Computed values

At the DD-RSH-CAM level, a Sn atom occupying a Bi lattice site in silver bismuth oxide (Ag₃BiO₃) (space group I4₁) (8b (0.1, 0.78, 0.63)) shows an E(+/−) - E_VBM of 1.88 eV and an E_CBM - E(+/−) of 1.09 eV.
According to HSE06 hybrid DFT, a N atom occupying a S lattice site in copper niobium sulfide (CuNbS₃) (space group Pnma) (Wyckoff site 4c, atomic coordinates 0.28, 0.25, 0.4) (remark: further charges may be stable) has an E(+/−) - E_VBM of 0.17 eV and an E_CBM - E(+/−) of 0.84 eV.
At the r2SCAN with HSE06 band edges level, interstitial Hf in orthorhombic-I HfO2 (space group Pbca) (remark: further charges may be stable) shows an E(+/0) - E_VBM of 4.38 eV and an E_CBM - E(+/0) of 1.59 eV.
According to r2SCAN with HSE06 band edges, Na vacancy in NaZnPO4 (space group P21/c) (remark: further charges may be stable) has an E(0/−) - E_VBM of 1.79 eV and an E_CBM - E(0/−) of 4.08 eV.